Simulation summary

* Co4Ti3As4 [Pm]: r2SCAN elastic constant (C11) 220 GPa, elastic constant (C12) 88.7 GPa, elastic constant (C13) 99.4 GPa, elastic constant (C22) 231 GPa, elastic constant (C23) 122 GPa, elastic constant (C33) 273 GPa
* CuPdTe4 [P2/m]: r2SCAN elastic constant (C11) 91.6 GPa, elastic constant (C12) 54.0 GPa, elastic constant (C13) 41.1 GPa, elastic constant (C22) 105 GPa, elastic constant (C23) 43.0 GPa, elastic constant (C33) 95.0 GPa
* KHSi2O5 [Pnma]: r2SCAN elastic constant (C11) 79.8 GPa, elastic constant (C12) 36.0 GPa, elastic constant (C13) 24.1 GPa, elastic constant (C22) 68.3 GPa, elastic constant (C23) 11.3 GPa, elastic constant (C33) 63.7 GPa
* ZrFeIrAl [F-43m]: r2SCAN elastic constant (C11) 357 GPa, elastic constant (C12) 130 GPa, elastic constant (C44) 120 GPa
* Cu7GaAl4 [P-1]: r2SCAN elastic constant (C45) -0.6 GPa, elastic constant (C46) 14.7 GPa, elastic constant (C56) -2.1 GPa
* Sc6SiTe2 [Pnma]: r2SCAN elastic constant (C44) 58.4 GPa, elastic constant (C55) 50.7 GPa, elastic constant (C66) 61.3 GPa
* CaSn(CO3)2 [R-3]: r2SCAN elastic constant (C11) 137 GPa, elastic constant (C12) 66.1 GPa, elastic constant (C13) 62.0 GPa, elastic constant (C33) 76.4 GPa, elastic constant (C44) 27.8 GPa, elastic constant (C14) 16.7 GPa
* Ge2AsS2 [C2/m]: r²SCAN+rVV10 (remark: elastically unstable) elastic constant (C44) -7.8 GPa, elastic constant (C55) 6.7 GPa, elastic constant (C66) 10.9 GPa, elastic constant (C15) 2.8 GPa, elastic constant (C25) 0.1 GPa, elastic constant (C35) 2.8 GPa
* ZnRhLa2 [P21/m]: r2SCAN elastic constant (C11) 66.7 GPa, elastic constant (C12) 40.0 GPa, elastic constant (C13) 36.5 GPa, elastic constant (C22) 86.2 GPa, elastic constant (C23) 56.6 GPa, elastic constant (C33) 80.7 GPa
* FeY3 [Cmcm]: r2SCAN elastic constant (C44) 24.2 GPa, elastic constant (C55) 31.5 GPa, elastic constant (C66) 36.1 GPa
* Co2YLaGe4 [Amm2]: r2SCAN elastic constant (C44) 50.5 GPa, elastic constant (C55) 62.2 GPa, elastic constant (C66) 41.5 GPa
* RhSbTe [P213]: r2SCAN elastic constant (C11) 236 GPa, elastic constant (C12) 52.2 GPa, elastic constant (C44) 62.2 GPa
* NiMnO2F2 [P2/c]: r²SCAN+U elastic constant (C44) 71.8 GPa, elastic constant (C55) 86.4 GPa, elastic constant (C66) 95.9 GPa, elastic constant (C15) 3.5 GPa, elastic constant (C25) 8.7 GPa, elastic constant (C35) 8.2 GPa
* Zn6Mg6Sc [Immm]: r2SCAN elastic constant (C11) 125 GPa, elastic constant (C12) 41.2 GPa, elastic constant (C13) 27.0 GPa, elastic constant (C22) 129 GPa, elastic constant (C23) 20.3 GPa, elastic constant (C33) 133 GPa
* NaBrO2·3H2O [P-1]: r²SCAN+rVV10 elastic constant (C44) 12.2 GPa, elastic constant (C55) 9.4 GPa, elastic constant (C66) 11.4 GPa, elastic constant (C14) -0.5 GPa, elastic constant (C15) 2.6 GPa, elastic constant (C16) 2.4 GPa
* ZrYAs [I4/mmm]: r2SCAN elastic constant (C11) 145 GPa, elastic constant (C12) 89.7 GPa, elastic constant (C13) 47.2 GPa, elastic constant (C33) 175 GPa, elastic constant (C44) 61.2 GPa, elastic constant (C66) 67.0 GPa
* GaPt2Ge [P21/m]: r2SCAN elastic constant (C44) 70.3 GPa, elastic constant (C55) 87.0 GPa, elastic constant (C66) 80.2 GPa, elastic constant (C15) 5.4 GPa, elastic constant (C25) 1.8 GPa, elastic constant (C35) -2.5 GPa
* Ga3Cu2Zr2 [Cmcm]: r2SCAN elastic constant (C44) 71.6 GPa, elastic constant (C55) 111 GPa, elastic constant (C66) 73.5 GPa
* BiLaSrBaO6 [Pc]: r2SCAN elastic constant (C11) 167 GPa, elastic constant (C12) 92.4 GPa, elastic constant (C13) 72.7 GPa, elastic constant (C22) 178 GPa, elastic constant (C23) 66.9 GPa, elastic constant (C33) 164 GPa
* NaSm3GeS7 [P63]: r2SCAN elastic constant (C11) 117 GPa, elastic constant (C12) 37.9 GPa, elastic constant (C13) 54.3 GPa, elastic constant (C33) 86.9 GPa, elastic constant (C44) 44.4 GPa
* Zr4BN [Imma]: r2SCAN elastic constant (C11) 246 GPa, elastic constant (C12) 42.5 GPa, elastic constant (C13) 92.1 GPa, elastic constant (C22) 209 GPa, elastic constant (C23) 113 GPa, elastic constant (C33) 176 GPa
* Sr6TeSe3S2 [C2/m]: r²SCAN+rVV10 elastic constant (C44) 46.0 GPa, elastic constant (C55) 26.4 GPa, elastic constant (C66) 23.9 GPa, elastic constant (C15) 10.3 GPa, elastic constant (C25) -5.4 GPa, elastic constant (C35) -4.9 GPa
* InMn8Ti3 [Cm]: r2SCAN elastic constant (C11) 168 GPa, elastic constant (C12) 12.6 GPa, elastic constant (C13) 26.1 GPa, elastic constant (C22) 187 GPa, elastic constant (C23) 11.0 GPa, elastic constant (C33) 198 GPa
* Fe2Ti3NbP6O24 [P1]: r²SCAN+U elastic constant (C44) 53.9 GPa, elastic constant (C55) 51.6 GPa, elastic constant (C66) 48.0 GPa, elastic constant (C14) 5.1 GPa, elastic constant (C15) -2.8 GPa, elastic constant (C16) 3.8 GPa